{"compound": "Mo1 O6 Te1", "space_group": "P2₁/m, no. 11", "method": "rVV10", "formation enthalpy [eV atom⁻¹]": -1.32}
{"compound": "ordered Sn₀.₃Ge₀.₆Si₀.₁", "space_group": "R3m, no. 160", "method": "DFT (LDA)", "formation enthalpy [eV atom⁻¹]": 0.07}
{"compound": "C3 Pb1 Si3 Sn1", "space_group": "P3m1, no. 156", "method": "DFT-r2SCAN", "remark": "doubtful: it includes the strain energy of another functional's geometry", "formation enthalpy [eV atom⁻¹]": -0.03}
{"compound": "Hg1 Te5", "space_group": "Pmna, no. 53", "method": "optB88-vdW", "remark": "doubtful: it includes the strain energy of another functional's geometry", "formation enthalpy [eV atom⁻¹]": 0.19}